Calculated properties

Compound & Symmetry & System & Method & Remark & Result \\
\hline
Ni at the coincidence boundary between Rh (111) and TiN (001) & - & substituting on the most open Rh site, one solute atom per 1.00 nm², matched at 16:11 surface cells, rotated by 4.3°, TiN strained by 2.4% and -0.8% & DFT-r2SCAN & not checked against measurements; an idealized interface, with no sites tried inside the TiN & segregation energy relative to a substitutional site in bulk Rh (negative = favorable segregation) 0.07 eV \\
anatase TiO$_2$ & I4$_1$/amd & complex of oxygen-site nitrogen and oxygen-site fluorine, charge +1, spin 1/2, about Cs symmetry, nucleus: O with 3 Ti at 1.91 to 2.00 Å, 2.75 Å from the atom with the most spin, mean of 2 alike & DFT-HSE06 & this charge is never the stable one & local p-channel spin population (PAW-sphere projection) 0.029 electrons \\
aqueous conversion of [Cu(C4H2O4)(H2O)2]⁻ (T-shaped, singlet, ligand bound by 1 carboxyl O) to [Cu(C4H2O4)(H2O)]⁻ (T-shaped, singlet, ligand bound by 2 carboxyl O) & - & balanced by liquid water; ligand, in any protonation state: maleate & ωB97M-V/SMD//B3LYP-D4 with no outer waters & not checked against measurements & standard Gibbs free energy change at 25 °C -5.6 kJ/mol \\
zircon (ZrSiO$_4$) & - & complex of a vacancy on the oxygen sublattice and oxygen-site fluorine, charge +1 & DFT-r2SCAN & such values missed their lab check; the frozen core may make Si's shifts 10 to 20% too large & initial-state chemical shift of the silicon 2p binding energy for one atom 0.9 Å from the centre of the defect, referenced to the perfect lattice 0.42 eV \\
amorphous InGaZnO4 (cooled at 3 K/ps) & - & Ga atom (bonded to 4 O; 2.75 Å from the defect) at an O vacancy holding two H (charge 0; as two H on metals; the missing O was bonded to 2 In and 2 Zn; nearest metals In at 2.0 Å, Zn at 2.0 Å, Zn at 2.2 Å, In at 2.7 Å and Ga at 3.3 Å) & HSE06 on r2SCAN geometries & such values missed their lab check; a learned potential made the glass & ⁷¹Ga NMR quadrupolar coupling parameter C_Q -22.2 MHz \\
In-Zn-O in the amorphous phase (In:Zn at. ratio 5:1) & - & In atom (with a share of the trapped electrons; neighbours O at 2.11, 2.17, 2.17 and 2.62 Å; nearest metal In at 2.78 Å; 3.29 Å from the defect) at interstitial H (charge -1; as a hydroxyl; nearest metals In at 2.7 Å, In at 2.7 Å, In at 2.9 Å, In at 3.3 Å and In at 3.3 Å) & LAK on r2SCAN geometries & such values missed their lab check, which had only other elements; a learned potential made the glass; metals trap two of the electrons, and in HSE06 such forms are almost never as stable as charge +1; includes a lasting rearrangement of the glass & ¹¹⁵In NMR quadrupolar coupling parameter C_Q -378 MHz; electric field gradient asymmetry parameter 0.09 \\
2H-AlN & - & complex of aluminum-site titanium and aluminum-site scandium, charge 0, spin 1/2, about Cs symmetry, nucleus: Al with 4 N at 1.87 to 1.89 Å, 3.23 Å from the atom with the most spin, mean of 2 alike & DD-PBE0 on HSE06 geometries & the isotropic part lacks core polarization & isotropic ²⁷Al HFCC 3.62 MHz; ²⁷Al dipolar hyperfine coupling b (A$_∥$ = a$_{iso}$ + 2b) 0.57 MHz \\
hydroxylated m-HfO$_2$($\bar{1}$11) slab carrying 2.3 terminal OH and 2.3 bridging OH groups per square nanometre & - & reaction O-SiH3* + H2O → O-SiH2(OH)* + H2 (co-reactant's ligand exchange; following O-H* + SiH3(NiPr2) → O-SiH3* + HNiPr2; the grafted Si is bonded to two O of the surface), 1.31 nm² cell & transition-state theory on RPBE//r2SCAN+rVV10 & r2SCAN+rVV10 missed its lab check on barriers; a higher saddle may lie on the way; the barrier may be largely the molecule's release from another site & log_10 r for barrier crossing from the gas phase (r in s⁻¹ per unoccupied site, p = 1 Torr, T = 300 °C) -0.7; log_10 r for barrier crossing from the gas phase (r in s⁻¹ per unoccupied site, p = 1 Torr, T = 400 °C) -0.2; log10 of the first-order rate constant in s⁻¹ for barrier crossing from the adsorbed state at 100 °C 0.5; log10 of the first-order rate constant in s⁻¹ for barrier crossing from the adsorbed state at 200 °C 3.2; log10 of the first-order rate constant in s⁻¹ for barrier crossing from the adsorbed state at 300 °C 5.0; log10 of the first-order rate constant in s⁻¹ for barrier crossing from the adsorbed state at 400 °C 6.3 \\
Ta & P42/mnm & B migration by the interstitial mechanism, in the fastest direction, within the (001) plane & PBEsol + harmonic transition-state theory on rescaled r2SCAN geometries and vibrations & the same calculation in r2SCAN missed its lab check on diffusivities & log₁₀[D(100 °C)/(m² s⁻¹)] -20.5; log₁₀[D(400 °C)/(m² s⁻¹)] -13.8; log₁₀[D(800 °C)/(m² s⁻¹)] -10.8; effective activation energy of diffusivity, −k$_B$ d(ln D)/d(1/T), at 400 °C 1.11 eV; log₁₀[D₀/(m² s⁻¹)] at 400 °C -5.6 \\
the aqueous oxidation of the Si-H bond of Si(OSiH3)3-H (a cluster model of silicon's native oxide) by Br2 & - & 3 further explicit waters, etchant at 1 mol/L, one-step oxidation & B3LYP-D4/C-PCM & this method missed its lab check & ΔG(lower → upper point) at T = 25 °C using the barrier-determining pair from ωB97M-V 67.5 kJ/mol \\
α-GaN & - & complex of gallium-site iron and nitrogen-site fluorine, charge +1, spin 2, about Cs symmetry, nucleus: Ga with 4 N at 1.91 to 1.96 Å, 3.22 Å from the atom with the most spin, mean of 2 alike & DFT-HSE06 & - & ⁶⁹Ga quadrupolar coupling constant C$_Q$ 8.11 MHz; asymmetry parameter η 0.82; integrated spin magnetization in the atom's Voronoi volume 0.010 electrons; site-projected net spin of s character (PAW sphere) 0.003 electrons; local p-channel spin population (PAW-sphere projection) 0.005 electrons; atomic d spin population ρ$_d$ (PAW sphere) 0.003 electrons \\
gaseous Sr(C5Me5)2 & - & name: bis(pentamethylcyclopentadienyl)strontium & binary-encounter-Bethe (BEB) theory on G0W0 levels//ωB97X-D3(BJ) & not checked against measurements & total ionisation cross section σ$_{ion}$ for 50 eV electrons 57.9 Å²; total ionisation cross section σ$_{ion}$ for 70 eV electrons 59.9 Å²; total ionisation cross section σ$_{ion}$ for 100 eV electrons 57.2 Å²; total ionisation cross section σ$_{ion}$ for 200 eV electrons 44.3 Å²; total ionisation cross section σ$_{ion}$ for 500 eV electrons 25.5 Å²; total ionisation cross section σ$_{ion}$ for 1000 eV electrons 15.3 Å² \\